Calculated properties

According to B3LYP-D4/C-PCM, the second transition state in the aqueous cleavage of the Y-O bond of Y(OH)2(H2O)-OY(OH)2(H2O) (a cluster model of Y2O3) by H2O2 (keeping its O-O bond) (3 further explicit waters, etchant at 1 mol/L, a path on which the metal first binds the new group; at this point: 2 H transfers) has a Y-O distance (bond to the leaving group) of 2.262 Å and a magnitude of the imaginary frequency of 877 cm-1.

According to LAK + Boltzmann transport with a constant relaxation time, YNi2Ge2 [No. 139] (relaxed using the r2SCAN functional) (remark: the same calculation in r2SCAN missed its lab check on Hall coefficients for a constant mean free path) has an ordinary weak-field Hall coefficient at 295 K (negative if electron-like) (field along a) of 2.10 ×10⁻¹⁰ m³/C, an ordinary weak-field Hall coefficient at 295 K (negative if electron-like) (field along c) of -1.09 ×10⁻¹⁰ m³/C and an ordinary weak-field Hall coefficient at 295 K (negative if electron-like) (averaged over directions) of 1.03 ×10⁻¹⁰ m³/C.